First-principles data

* SmSeO3Cl in Pnma, Y substituting for Sm, 1 in 4: GGA-PBEsol lattice constant a 7.206 angstrom, unit cell dimension b 7.056 angstrom, c-axis lattice parameter 8.896 angstrom, ⟨d_NN⟩ (dopant site, 5-fold coordination) 2.301 angstrom, ΔV/V (per-atom volumes) -1.202 %
* KNa2Cu3P2 in R-3m, Pd substituting for Cu, 1 in 12: GGA-PBEsol ΔE_sub -0.2 eV
* Ba1 Cu1 Ga2 Pd1 in Cmme, palladium-site nickel, 1/6 substitution: r²SCAN electronic DOS in a window of about ±0.4 eV centered on the Fermi energy 0.484 states/eV per atom
* Mo4 Nb3 W1 in P4/mmm, molybdenum-site tantalum (8-fold site), 12.5% Ta substitution: r²SCAN electronic DOS in a window of about ±0.4 eV centered on the Fermi energy 0.599 states/eV per atom
* Ga1 Ge2 Ir1 in Cmcm, (110) slab, 7.1 Å thick: HSE electronic DOS in a window of about ±0.2 eV centered on the Fermi energy 0.272 states/eV per atom
* Pd7 Sn1 Te8 in P3m1, dopants close together: HSE (remark: doubtful: it includes the strain energy of another functional's geometry) pair binding energy (negative = bound) -0.197 eV
* scandium tribromide, free-standing 2D crystal: GGA-PBEsol ionization energy 7.2 eV
* Cd5 In1 Pd2 in P3m1: AM05 (remark: doubtful: it includes the strain energy of another functional's geometry) E_mix (ref. PdIn3 and PdCd3, both Cmcm) -18.51 meV/atom
* Ag2 Br1 Cl1 in Fmm2, (010) slab, 11.8 Å thick: DFT-LDA ionization energy 6.2 eV
* Cu1 Fe1 O3 in R-3, (0001) slab, 4.5 Å thick: r²SCAN (remark: not the ground state) nearest-neighbor distance averaged over all atoms 1.852 angstrom, film thickness measured between the outermost atomic centers 3.005 angstrom, minimum nearest-neighbour distance 1.851 angstrom
* Bi2 Fe1 Hf3 Zr3 in P-62m: r²SCAN heat of formation -0.3 eV/atom
* Ir1 Mg1 Rh1 Ti1 in F-43m, neutral rhodium-on-magnesium antisite defect, pure-element reservoirs, 32-atom supercell: GGA-PBEsol E_form 2.0 eV